Computed values

Crystal & Symmetry & System & Functional & Remark & Result & experiment \\
\hline
GaMe3 adsorbed on Si(100)-(2×1), with one F on each dimer atom & - & molecular adsorption, coverage 0.85 nm⁻² & ωB97M-V//r2SCAN+rVV10 & not checked against measurements; at best metastable, as a reacted form is lower in r2SCAN+rVV10 & E$_{ads}$ (negative for stable adsorption) -0.52 eV & - \\
polar orthorhombic (Pca21) HfO$_{2}$ & - & (101) epitaxial film, +2% biaxial strain, polarization reversal of 32 formula units along the lowest path found without constraints & DFT-PBEsol & not checked against measurements & ferroelectric switching energy barrier 50.1 meV per formula unit & - \\
hcp Ru(10-11) with a flat, clean surface & - & cut with its top layer 0.34 Å above the next, primitive surface cell & DFT-r2SCAN & - & percentage change in the first interlayer spacing on relaxation -16.5 % & - \\
fluorinated bixbyite In2O3(111), with 3.4 F per nm² & - & reaction In* + F* + Si(CH3)3(OCH3)(g) → In(OCH3)* + SiF(CH3)3(g) at a top In atom (originally bonded to 3 O and 3 F), 1.78 nm² cell & HSE06-D3(BJ)//r2SCAN+rVV10 & not checked against measurements & energy of reaction for ligand uptake -0.52 eV & - \\
O⁻ + MoOFCl⁺ ion-pair channel of gas-phase MoO$_{2}$FCl under electron impact & - & - & ωB97M-V//ωB97X-D3(BJ) & not checked against measurements; unsure, as CCSD(T) disagrees & 0 K thermochemical threshold energy 13.90 eV & - \\
baddeleyite (zirconium(IV) oxide) & - & point defect Re$_{Zr}$, spin-polarized, total moment 2 μB at charge state +1 and 3 μB at charge state 0 & HISS & this method missed its lab check & trap level E$_{t}$ − E$_{v}$ (0/+1) 3.32 eV; trap depth E$_{c}$ − E$_{t}$ (0/+1) 2.81 eV & - \\
zinc blende GaN with Ca on 4.17% of the cation sites and Si on 4.17% of the cation sites & - & stress-free, one quasi-random Ga44Ca2Si2N48 cell & HSE06 on r2SCAN+rVV10 geometries & this method missed its lab check & theoretical VBM–CBM gap (counting any defect levels) 2.60 eV & - \\
β-Ga2O3 (C2/m) with W on 4.17% of the Ga sites (1.6×10²¹ cm⁻³) & - & periodic array of neutral dopants, site beside 6 O, at the undoped r2SCAN lattice, site symmetry m, no spin-orbit coupling & DFT-r2SCAN & not checked against measurements; dopant states pin the Fermi level, so the carrier count is an estimate & theoretical centre of gravity of the majority-spin impurity band in the band gap above the top of the valence band 2.91 eV; theoretical bottom of the majority-spin impurity band in the band gap, measured from the valence band maximum 2.83 eV; theoretical upper edge of the majority-spin impurity band in the gap, measured from the valence band maximum 2.95 eV; fractional occupation of the majority-spin impurity band in the band gap 100 %; W site-projected character of the majority-spin impurity band (IB) within the bandgap 79 %; weight on the first coordination shell of W of the majority-spin impurity band (IB) within the bandgap 9 % & - \\
gas-phase dissociative ionization e⁻ + Zr(iPr)(OMe)3 → Zr(OMe)3 + iPr⁺ + 2 e⁻ & - & - & PBE0-D3(BJ)//ωB97X-D3(BJ) & not checked against measurements & 0 K thermochemical threshold energy 9.91 eV & - \\
bare, unpassivated (100) TiN & - & C atom (bonded to H and 2 C; one of 3 alike) of intact adsorbed (benzene)(1,3-cyclohexadiene)ruthenium, adsorption density 0.86 nm⁻² & r2SCAN ΔSCF on r2SCAN+rVV10 geometries & its lab check passed, but had no case like this; partly dissociated, with a bond stretched by over 18% & C 1s binding energy (referenced to the Fermi level, calibrated to one measured line) 284.30 eV & - \\
amorphous In-Ga-Zn-O (In:Ga:Zn = 10:1:1) & - & In atom (bonded to 5 O; 2.55 Å from the defect) at interstitial H (charge -1; as a hydroxyl; nearest metals In at 2.5 Å, In at 2.6 Å, In at 2.8 Å, In at 2.8 Å and Zn at 3.4 Å) & HSE06 on r2SCAN geometries & such values missed their lab check, which had only other elements; a learned potential made the glass; it may ionize in a larger cell; metals trap two of the electrons, and in HSE06 such forms are almost never as stable as charge +1 & ¹¹⁵In quadrupolar coupling constant C_Q 140 MHz & - \\
Na$_{2}$Ca$_{2}$Ta$_{3}$O$_{10}$ & I4/mmm, No. 139 & - & DFT-r2SCAN & - & a-axis lattice constant 3.950 Å; c 28.389 Å & a = 3.887, c = 28.655 Å (Ruddlesden-Popper n = 3) \\
gas-phase dissociation Al(SiMe3)Cl → AlCl + SiMe3 & - & - & CCSD(T)//ωB97X-D3(BJ) & not checked against measurements & bond dissociation energy at 0 K 1.05 eV & - \\
CH$_{3}$C(CH$_{2}$)CH$_{2}$ on Cu(111) & - & - & RPBE//rev-vdW-DF2 & the same calculation in rev-vdW-DF2 missed its lab check & formation energy relative to CH$_{4}$(g) and H$_{2}$(g) 4.88 eV & - \\
gas-phase electron-impact dissociative ionization WO(OH)2 + e⁻ → O⁺ + W(OH)2 + 2e⁻ & - & - & CCSD(T)//ωB97X-D3(BJ) & not checked against measurements; a ground state's spin is unsure & 0 K thermochemical threshold energy 21.12 eV & - \\
gas-phase reaction Hf(SiH3)(OMe)3 → Hf(OMe)3 + SiH3 & - & - & ωB97M-V//PBE0-D3(BJ) & not checked against measurements & bond dissociation enthalpy, ΔH_298 283.6 kJ/mol; reaction free energy at 298 K and 1 bar 229 kJ/mol; reaction free energy at 500 K and 1 bar 191 kJ/mol; reaction free energy at 700 K and 1 bar 152 kJ/mol & - \\
zinc-blende boron nitride & - & point defect N$_{i}$, charge +1, spin 1, about D2d symmetry, nucleus: B with 4 N at 1.54 to 1.57 Å, 3.6 Å from the atom with the most spin, mean of 8 alike & PBEsol on HSE06 geometries & - & isotropic component of the boron-11 hyperfine interaction 3.28 MHz; axial part b of the boron-11 hyperfine tensor (where A∥ = a + 2b) 0.82 MHz; ¹¹B nuclear quadrupole coupling eQV_zz/h -0.20 MHz; spin density integrated over the atom's Voronoi cell 0.010 electrons & - \\
bare RuAl(110) & - & surface Ru atom (bonded to 6 Al and 4 Ru, and to N of the adsorbate; 0.2 Å above the adsorbate-free surface's top heavy atom) beside intact adsorbed tBuNH2, coverage 1.00 per nm² & RPBE ΔSCF on r2SCAN+rVV10 geometries & its lab check passed, but had no case like this; its calibration, in a metal, may not carry over & Ru 3d5/2 binding energy (referenced to the Fermi level, calibrated to one measured line) 278.88 eV & - \\
ZB gallium monoarsenide & - & point defect B$_{i}$ & DFT-r2SCAN & - & nearest-neighbour B–Ga distance, charge state +1 1.99 Å; nearest-neighbour B–As distance, charge state 0 1.88 Å; nearest-neighbour B–Ga distance, charge state -1 1.98 Å & - \\
Mo(110) (clean surface) & - & reaction Mo(CO)6 → Mo(CO)5* + CO* at a full inhibitor layer of 2,2,6,6-tetramethyl-3,5-heptanedione (enol) (bound by Hthd → C11H19O2* + ½ H2; 1.3 per nm²), slab cell with a surface area of 1.54 nm² & rev-vdW-DF2//r2SCAN+rVV10 & not checked against measurements; from a constrained structure, not a true saddle; the top may be a constrained point on the way into the layer & apparent barrier (transition state vs. separated reactants) -0.17 eV; change in transition-state energy due to the inhibitor (inhibited − uninhibited, most favorable site on each) 4.45 eV & - \\
a-GaZnO (Ga:Zn = 1:2) & - & O atom (bonded to 1 Ga and 2 Zn; 3.15 Å from the defect) at interstitial H (charge -1; as a hydroxyl; nearest metals Ga at 2.3 Å, Ga at 2.5 Å, Ga at 2.6 Å, Zn at 3.1 Å and Zn at 3.1 Å) & DFT-r2SCAN & not checked against measurements; a learned potential made the glass; metals trap two of the electrons, and in HSE06 such forms are almost never as stable as charge +1; without the cell's charged background, about 0.2 eV higher per unit of positive charge; with the core hole its sign may differ & initial-state ΔBE(O 1s) vs. the O mean in the defect-free film -0.34 eV; initial-state O 1s core-level binding energy shift relative to the same atom in the defect-free structure -0.34 eV & - \\
hydrogen interstitial defect in a-In-Zn-O, In/Zn = 1/3 & - & sample-averaged & r2SCAN + transition-state theory & a learned potential made the glass; the activation energy is too high, to judge by measurements & base-10 logarithm of the defect diffusivity in cm²/s at 100 °C in the +1 charge state -18.7; base-10 logarithm of the defect diffusivity in cm²/s at 200 °C in the +1 charge state -15.0; base-10 logarithm of the defect diffusivity in cm²/s at 300 °C in the +1 charge state -12.5; base-10 logarithm of the defect diffusivity in cm²/s at 400 °C in the +1 charge state -10.8 & - \\
interfacial H at coincident Ru(0001)/TiN(001) & - & one solute atom per 1.01 nm², with TiN strained 3.1% and -0.2% to fit a 16:11 surface-cell match at 4.3° rotation & DFT-PBEsol & not checked against measurements; an idealized interface, with no sites tried inside the TiN & E$_{seg}$ at the most stable segregation site, relative to an interstitial site in bulk Ru (negative if bound) -0.14 eV & - \\
tungstenite (tungsten(IV) sulfide) & P6$_{3}$/mmc, No. 194 & point defect I$_{S}$, Δμ$_{i}$ = 0 for all elements, relative to the elemental phases & DFT-HSE06 & not checked against measurements & defect formation energy at mid-gap 2.81 eV; lowest-formation-energy charge state at midgap 1 e; formation energy at the VBM for charge state +1 2.02 eV; formation energy at the VBM for charge state 0 3.18 eV; formation energy at the VBM for charge state -1 4.74 eV & - \\